Calculated properties

Within HSEsol, LaZnGe [P-6m2] is found to have a near-Fermi-level density of states (DOS, window half-width ≈ 0.4 eV) of 0.496 states/eV per atom and a highest Γ-point phonon frequency of the simulation cell of 247.1 cm-1.

W2Nb3C5 [P-6m2, No. 187] (with the lattice vectors of W2Mo3C5) was studied in DFT-HSE06, where its calculated VBM–CBM gap equals 0.00 eV.